* PbGeSe2 (P4mm): rVV10 formation energy -0.22 eV per atom
* Zn3GeO4 (Cm), at 8 GPa: DFT-PBE volume 12.2 Å³ per atom
* Cu2NiSn (F-43m): PET-OMat-S (machine-learned potential) bulk modulus 128 GPa
* SrCaO2 (P-6m2): DFT-PBEsol density 4.394 g/cm³, mean distance to the nearest neighbour 2.454 Å, lattice constant a 3.412 Å, lattice constant c 5.984 Å, mean distance from the Sr site to its 6 nearest neighbours 2.515 Å